Calculated properties

Rb2SiSb2 (space group No. 72) by rSCAN (remark: doubtful: it includes the strain energy of another functional's geometry) → ΔE_f -0.39 eV per atom
B2 PdAl (space group Pm-3m) by r2SCAN → bulk modulus B 171 GPa
CsNa2Au3Sb2 (space group No. 166) by HSE06 → computed minimum direct energy gap 1.016 eV, median of the optical transition energies 2.934 eV
KTlAu2I4 (space group I222), -1.2% biaxial strain in the (010) plane by r2SCAN (remark: doubtful) → conduction-band effective mass 1.00 m_0
A15 V3Pt (space group No. 223), +1% biaxial strain in the (001) plane by PBEsol → density of states N(E) averaged over approximately E_F ± 0.2 eV 1.444 states/eV per atom, E_strained − E_unstrained 3.804 meV/atom, mean in-plane stress σ_∥ (positive = tensile) 4.585 GPa
C19H14F6N2 (space group No. 2), at 1 GPa by optB88-vdW → computed minimum direct energy gap 1.736 eV
Mn5CoIn6 (space group No. 71) by HSE12s → magnetization M 1.88 μB/atom
C5H13Cl3N2Cd (space group No. 4), on the lattice of C5H13Cl3N2Zn by HSE06+D3 → mean NN distance 1.268 Å, mean bond length between the Cd site and its 5 nearest neighbours 2.459 Å